| compound | symmetry | case | method | remark | result |
|---|---|---|---|---|---|
| Hf3ZrSe7Te | P3m1, no. 156 | neutral Se vacancy (site 5 of 7), 36-atom supercell, referenced to the pure elements | MACE-MPA-0 (machine-learned potential) | doubtful: it includes the strain energy of another functional's geometry | formation energy 2.8 eV |
| MgY2Te4 | I4_1/amd, no. 141 | substitutional Cu on the Mg site, 1 in every 4 substituted | HSE06 hybrid DFT | - | calculated widest gap near the Fermi level 0.973 eV; calculated gap between filled and empty levels 0.000 eV |
| YInN2 | Pmmm, no. 47 | - | r2SCAN meta-GGA | - | formation energy -1.0 eV/atom |
| Sm2CN2O2 | P-3m1 | - | DFT (PBEsol) | - | magnetic moment 1.4 μB/atom |